DFT results

[rev-vdW-DF2] BBr2 adsorbed on Mo(321) (remark: some starts fell apart, so it may be short-lived): net Bader charge on the adsorbate = -0.87 e, work function change on adsorption (one adsorbate per 1.11 nm²) = 0.01 eV, highest harmonic wavenumber of the adsorbate = 520 cm-1
[rev-vdW-DF2] CCHCHCHCHC adsorbate on Ru(10-11): net Bader charge on the adsorbate = -1.34 e, work function change on adsorption (one adsorbate per 0.93 nm²) = -0.75 eV, highest harmonic wavenumber of the adsorbate = 3071 cm-1
[r2SCAN+rVV10] SiF2 on amorphous SiO2 with 4.1 OH/nm², molecularly adsorbed at 0.69 per nm² (remark: one small patch, and a learned potential made the glass; the surface is metastable, as it has a lower form; at best metastable, as a reacted form is lower in r2SCAN+rVV10): net Bader charge on the adsorbate = -0.01 e, vacuum level shift on adsorption = 0.47 eV
[r2SCAN+rVV10] ClF3 on Si(100)-(2×1) with each dimer atom capped by a single Cl, molecularly adsorbed at 0.85 per nm² (remark: at best metastable, as a reacted form is lower in r2SCAN+rVV10): net Bader charge on the adsorbate = -0.01 e, vacuum level shift on adsorption = 0.05 eV
[r2SCAN+rVV10] SiCl4 adsorbed on fluorinated α-Al2O3(0001), with 15.3 bridging F per nm², coverage 0.73 per nm², intact: net Bader charge on the adsorbate = 0.02 e, vacuum level shift on adsorption = 0.01 eV
[rev-vdW-DF2] HF(ads) on O-precovered Rh(111) with an O areal density of 11.9 × 10^14 cm⁻², periodic surface cell of 1.01 square nanometres: net Bader charge on the adsorbate = -0.02 e, work function change on adsorption = 0.24 eV, highest harmonic wavenumber of the adsorbate = 3671 cm-1
[rev-vdW-DF2] CCH2CHCCCH2CHC adsorbate on Ir(111): net Bader charge on the adsorbate = -0.87 e, work function change on adsorption (one adsorbate per 1.03 nm²) = -1.27 eV, highest harmonic wavenumber of the adsorbate = 3057 cm-1